Calculated properties

compound	symmetry	system	method	result
tetragonal In₈Cu	I4/mmm, No. 139	at p = 2 GPa	WC	DOS within ~0.2 eV of E_F 0.419 states/eV per atom
TiNi2Ga	P4/mmm	-	HSE06	DOS within ~0.2 eV of E_F 0.485 states/eV per atom; mean carrier speed at the Fermi energy 3.806 10⁵ m/s; polycrystalline shear modulus in the Voigt-Reuss-Hill approximation 62.59 GPa; Hill Young's modulus E_H 166.4 GPa; elastic stiffness coefficient c11 225.8 GPa; elastic stiffness coefficient c12 150.3 GPa
Sr2Rh2GeSi	P4mm	-3% biaxial strain in the (001) plane, other dimensions held	LDA	DOS within ~0.2 eV of E_F 0.510 states/eV per atom
VRu2MoN4	P3m1	-	PBEsol	DOS within ~0.2 eV of E_F 0.768 states/eV per atom
HfZr5GaSb2	Amm2	-3% biaxial strain in the (001) plane	r2SCAN+SOC	DOS within ~0.2 eV of E_F 0.322 states/eV per atom; strain energy 27.40 meV/atom; average in-plane stress (tensile positive) -6.839 GPa
monoclinic Sn₂Cd₃Se₂Te₃	C2/m, No. 12	(001) biaxial strain, ε = +0.75%	r2SCAN	DOS within ~0.2 eV of E_F 0.072 states/eV per atom; strain energy 0.737 meV/atom; average in-plane stress (tensile positive) 0.561 GPa
tetragonal Pd₆ZrLa	P4/mmm, No. 123	uniaxial [100] strain of -0.75%	r2SCAN-L	DOS within ~0.2 eV of E_F 0.185 states/eV per atom; strain energy 0.467 meV/atom; uniaxial stress (tension positive) -1.104 GPa
CaMnAsH	P4/nmm	at 5 GPa	v2-sregTM	DOS within ~0.2 eV of E_F 0.350 states/eV per atom; spin polarisation near the Fermi level -25.29 %; highest spin magnetic moment among all atomic sites 1.892 μB